When neutral interstitial phosphorus (Pᵢ) in Cu₂MgCaP₂ in No. 164 (24-atom supercell, referenced to the pure elements) is calculated with r2SCAN+rVV10, the ΔE_f is 2.12 eV.
We ran PBEsol on Pt₇Nb in No. 2 and found that its DOS near E_F (about ±0.4 eV) is 0.827 states/eV per atom.
We ran HSE06 on the (001) surface plane of rock salt neptunium monosulfide (8.1 Å thin film) and found that its DOS near E_F (about ±0.2 eV) is 0.276 states/eV per atom, its electron spin polarization in an energy window around E_F is 18.33 % and its largest on-site spin moment is 3.495 μ_B.
We ran PBEsol on the (001) surface plane of NiY₃ in No. 62 (9.4 Å thin film) and found that its average nearest-neighbour interatomic distance is 2.622 Å, its slab thickness d between the centres of the outermost atoms is 7.259 Å and its shortest interatomic distance d_min is 2.528 Å.